Computed values

| Crystal | Symmetry | Functional | Result |
|---|---|---|---|
| Sc2Ir5AlB2 | P4/mbm | DFT-r2SCAN | solar absorptance α_s (opaque) 51 %; visible transmittance T_vis at a film thickness of 10 nm 21 %; width of the hyperbolic frequency range 0.00 eV; ⟨ε_2^inter⟩ (800–2500 nm) 22 |
| BaMo2H8 | Cm | DFT-r2SCAN | solar absorptance α_s (opaque) 64 %; visible transmittance T_vis at a film thickness of 10 nm 55 %; width of the hyperbolic frequency range 0.00 eV; ⟨ε_2^inter⟩ (800–2500 nm) 10 |
| vanadium phosphide VP2 | C2/m | DFT-r2SCAN | solar absorptance α_s (opaque) 52 %; visible transmittance T_vis at a film thickness of 10 nm 22 %; width of the hyperbolic frequency range 0.00 eV; ⟨ε_2^inter⟩ (800–2500 nm) 17 |
| mercury cadmium oxide HgCd2O3 | Imm2 | DFT-r2SCAN | solar absorptance α_s (opaque) 82 %; visible transmittance T_vis at a film thickness of 10 nm 75 %; width of the hyperbolic frequency range 0.00 eV; ⟨ε_2^inter⟩ (800–2500 nm) 4.2 |
| antiperovskite Sc3TlC | - | DFT-r2SCAN | solar absorptance α_s (opaque) 53 %; visible transmittance T_vis at a film thickness of 10 nm 22 %; ⟨ε_2^inter⟩ (800–2500 nm) 15 |
| SrMgSn | Pnma | DFT-r2SCAN | solar absorptance α_s (opaque) 50 %; visible transmittance T_vis at a film thickness of 10 nm 15 %; width of the hyperbolic frequency range 0.00 eV; ⟨ε_2^inter⟩ (800–2500 nm) 3.9 |
| silver scandium titanium telluride Ag3Sc3TiTe8 | R-3m | r2SCAN+rVV10 | solar absorptance α_s (opaque) 63 %; visible transmittance T_vis at a film thickness of 10 nm 43 %; width of the hyperbolic frequency range 0.00 eV; ⟨ε_2^inter⟩ (800–2500 nm) 7.3 |
| scandium gold germanide ScAuGe | P-6m2 | DFT-r2SCAN | solar absorptance α_s (opaque) 47 %; visible transmittance T_vis at a film thickness of 10 nm 24 %; width of the hyperbolic frequency range 0.00 eV; ⟨ε_2^inter⟩ (800–2500 nm) 21 |
| barium silver silicide Ba2AgSi3 | Fmmm | DFT-r2SCAN | solar absorptance α_s (opaque) 59 %; visible transmittance T_vis at a film thickness of 10 nm 32 %; width of the hyperbolic frequency range 0.00 eV; ⟨ε_2^inter⟩ (800–2500 nm) 14 |
| hafnium selenide HfSe5 | Cmcm | r2SCAN+rVV10 | solar absorptance α_s (opaque) 57 %; visible transmittance T_vis at a film thickness of 10 nm 39 %; width of the hyperbolic frequency range 0.00 eV; ⟨ε_2^inter⟩ (800–2500 nm) 20 |
| francium indium telluride FrInTe | Cmcm | r2SCAN+rVV10 | solar absorptance α_s (opaque) 70 %; visible transmittance T_vis at a film thickness of 10 nm 71 %; width of the hyperbolic frequency range 0.45 eV; ⟨ε_2^inter⟩ (800–2500 nm) 5.6 |
| BaCaAg2Bi2 intermetallic | P-3m1 | r2SCAN+rVV10 | solar absorptance α_s (opaque) 54 %; visible transmittance T_vis at a film thickness of 10 nm 20 %; width of the hyperbolic frequency range 0.00 eV; ⟨ε_2^inter⟩ (800–2500 nm) 6.9 |